MoPt2-type Pt₂V, +2% biaxial strain in the (001) plane; MEAM (force field); E(ε) − E(0): 14.60 meV per atom; average of the two in-plane principal stresses (tension taken as positive): 8.168 GPa